Computed values

Cl₄Gd₂O₂Sn [P-3m1] by r²SCAN+rVV10 => net spin moment 0.00 μB per atom
CaCu₂PdZn₂ [Amm2] by r2SCAN => net spin moment 0.00 μB per atom
AsB₃Ca₃H₁₂ [P-43m] by r2SCAN => net spin moment 0.00 μB per atom
CIn₂O₅ [Cm] by HSE06 => net spin moment 0.00 μB per atom
H₃Na₂Rh [Immm] by r2SCAN => net spin moment 0.00 μB per atom
B₄CaO₁₂Ta₂ [P-1] by r2SCAN => net spin moment 0.00 μB per atom
sodium fluoroborate [I4₁/amd] by r²SCAN+rVV10 => net spin moment 0.00 μB per atom
AuCl₆Y [C2] by r²SCAN+D4 => net spin moment 0.00 μB per atom
Ba3PbCl8 [I4/mmm] by r²SCAN+rVV10 => net spin moment 0.00 μB per atom
CaZn₂ [P6/mmm] by r2SCAN => net spin moment 0.00 μB per atom
GaGe3HTe4 [P3m1] by r²SCAN+D4 => net spin moment 0.00 μB per atom
Ag₂MoO₆Te [R3] by r2SCAN => net spin moment 0.00 μB per atom
CsNaO [P2₁/c] by r²SCAN+rVV10 => net spin moment 0.00 μB per atom
β-tin monosulfide [Cmcm] by vdW-DF-cx => net spin moment 0.00 μB per atom
O₇Se₂W [P1] by r²SCAN+rVV10 => net spin moment 0.00 μB per atom
As₃Ba₃OTa [Pnma] by r²SCAN+rVV10 => net spin moment 0.00 μB per atom
SSeTa [Pm] by r2SCAN => net spin moment 0.00 μB per atom
C₂Lu₃Sn₂Y [P3m1] by r2SCAN => net spin moment 0.00 μB per atom
titanium nitride fluoride [I4₁md] by r²SCAN+D4 => net spin moment 0.00 μB per atom
H₂N₂Sn [I-42d] by r²SCAN+rVV10 => net spin moment 0.00 μB per atom
C₆I₉Y₈ [C2/m] by r²SCAN+rVV10 => net spin moment 0.00 μB per atom
Tl4Te3 [I-43d] by r²SCAN+rVV10 => net spin moment 0.00 μB per atom
NaSnTl₂ [P4/mmm] by r2SCAN => net spin moment 0.00 μB per atom
NaPdAg [Imma] by r2SCAN => net spin moment 0.00 μB per atom